Computed values

1. TiSi (space group Pnma, no. 62), silicon interstitial: RPBE + transition-state theory with r²SCAN vibrations (remark: the same calculation in r2SCAN missed its lab check on diffusion in compounds) log10 Dd ∥ c (defect diffusivity in cm²/s, T = 300 °C) -14.2
2. TiSi2 (space group Fddd), Si vacancy, with a the shortest axis and c the longest: RPBE + transition-state theory with r²SCAN vibrations (remark: the same calculation in r2SCAN missed its lab check on diffusion in compounds) log10 of the defect diffusion coefficient along the b axis in cm²/s at 300 °C -5.7
3. CaSi2 (space group R-3m, no. 166), silicon-on-calcium-site plus calcium monovacancy pair: RPBE + transition-state theory with r²SCAN vibrations (remark: the same calculation in r2SCAN missed its lab check on diffusion in compounds; a lower path may exist) log10 of the defect diffusivity in the basal plane in cm²/s at 300 °C -8.8
4. the Ni adatom on Ni-terminated δ-Ni2Si(100), ideal cut, lowest-energy termination: RPBE + transition-state theory with r²SCAN vibrations (remark: the same calculation in r2SCAN missed its lab check on pure metals' adatoms) log10 of the single-defect diffusivity in the [010] direction in cm² s⁻¹ at 300 °C -10.9, lg(δD) for surface mass transport parallel to [010], δD in cm³/s, T = 100 °C, stoichiometric crystal -28.0, lg(δD) for surface mass transport parallel to [010], δD in cm³/s, T = 300 °C, stoichiometric crystal -21.7, lg(δD) for surface mass transport parallel to [010], δD in cm³/s, T = 400 °C, stoichiometric crystal -19.9
5. Ni2Al3 (space group P-3m1, no. 164), nickel-on-aluminum-site plus aluminum monovacancy pair: r²SCAN + transition-state theory with r²SCAN vibrations (remark: this method missed its lab check on diffusion in compounds; its lowest form is Ni vacancy plus 2 × Ni on Al's site; a lower path may exist) log10 Dd ∥ c (defect diffusivity in cm²/s, T = 300 °C) -14.7
6. RhSi (space group Pnma), Si vacancy: RPBE + transition-state theory with r²SCAN vibrations (remark: the same calculation in r2SCAN missed its lab check on diffusion in compounds) lg D of the migrating defect in the [100] direction (a axis), D in cm² s⁻¹, 300 °C -15.2
7. Pt2Si (space group I4/mmm, no. 139), platinum interstitial: RPBE + transition-state theory with r²SCAN vibrations (remark: the same calculation in r2SCAN missed its lab check on diffusion in compounds) log10 Dd ∥ c (defect diffusivity in cm²/s, T = 300 °C) -7.6
8. single Ir adatom on the fcc Ir (331) surface, ideal cut: r²SCAN + transition-state theory with r²SCAN vibrations (remark: this method missed its lab check; may include the magnetism of the slab's underside; uses lower magnetic states in which it wasn't relaxed) base-10 logarithm of the defect diffusion coefficient (cm²/s) across [-110] at 300 °C -15.3, log10[δs Ds (cm³/s)] across [-110] at T = 100 °C -40.9, log10[δs Ds (cm³/s)] across [-110] at T = 300 °C -29.6, log10[δs Ds (cm³/s)] across [-110] at T = 400 °C -26.6